{"formula": "Cs2CuH5", "sg": "I4mm, #107", "xc": "r2SCAN", "energy offset between the first and second valence bands [eV]": 1.70}
{"formula": "C12H10ClF3O3", "sg": "P-1, #2", "xc": "r2SCAN+rVV10", "energy offset between the first and second valence bands [eV]": 0.03}
{"formula": "Cs4Rb3NaF8", "sg": "R-3m", "xc": "r2SCAN", "energy offset between the first and second valence bands [eV]": 0.00}
{"formula": "C8H20N2O2Sn", "sg": "Aea2, #41", "xc": "r2SCAN+rVV10", "energy offset between the first and second valence bands [eV]": 0.14}